First-principles data

compound & case & method & remark & log10 of the net rate per site in s⁻¹ at 250 °C, ignoring competing reactions & log10 of the net rate per site in s⁻¹ at 400 °C, ignoring competing reactions & log10 of the net rate per site in s⁻¹ at 550 °C, ignoring competing reactions \\
\hline
amorphous SiO2 with 4.1 OH per nm² & reaction O-[C6H12BO2]* + MoO2Cl2 → O-MoOCl2(O[C6H12BO2])* at a full inhibitor layer of pinacolborane (bound by HBpin + H* → BC6H12O2* + H2; 2.8 per nm²), less one molecule per cell,, 1.45 nm² cell, gas at 10 Pa & transition-state theory on optB88-vdW//r2SCAN+rVV10 & not checked against measurements; one patch of a glass that a learned potential made; the product can fall back, so it assumes a further step that takes 1 s; the slab has a lower form; with estimated vibrations & -11.5 & -12.0 & -12.4 \\